DFT results

[PET-OMAD-S (machine-learned potential)] trigonal NaIrTe2 [P-3m1]: bulk modulus = 53 GPa